First-principles data

With SCAN, we obtain for a freestanding sheet of HfZrSe4 an ionization potential of 5.94 eV.

Calculations on CsCl-type LaHg in Pm-3m with PET-MAD-S 1.6 (machine-learned potential) yield a bulk modulus of 51 GPa.

With PBE+D3(BJ)-ATM, we obtain for W2SeTe3 in P3m1 a volume of 23.4 Å³ per atom.

Calculations on CsKS in F-43m with LDA yield a formation energy of -1.14 eV per atom.

Calculations on BaHfFe2Si2 in P4mm (-0.8% isotropic strain within the (100) plane) with LDA yield a volume of 18.8 Å³ per atom.

With PBEsol, we obtain for Pb2TiSnO6 in P4/mmm (at 10 GPa) a change in volume of -4.954 %.

With PBE+D3, we obtain for InAlSe3 in R32 a volume of 23.2 Å³ per atom.

With LDA, we obtain for moschelite (HgI) in I4/mmm (-0.75% uniaxial strain along [100]) a computed smallest direct gap of 1.593 eV.

Calculations on SnSiO4 in P21/c (+2% [100] uniaxial strain) with PBEsol yield a volume of 9.9 Å³ per atom.

Calculations on ZnSiAsSb in R3m (+0.5% isotropic strain within the (0001) plane) with PBE yield a density of states within about 0.2 eV of the Fermi level of 0.333 states/eV per atom, a mean Fermi velocity of 4.284 10⁵ m/s, an energy relative to the unstrained cell of 0.316 meV/atom and a mean in-plane stress, positive in tension of 0.529 GPa.

Calculations on Cd2Zn3S3Te2 in R3m (-0.5% isotropic strain within the (11-20) plane) with PBEsol yield a volume of 24.6 Å³ per atom.

Calculations on Mn5Co4Ni in P4/mmm with PBEsol (remark: doubtful) yield a formation energy of 0.03 eV per atom.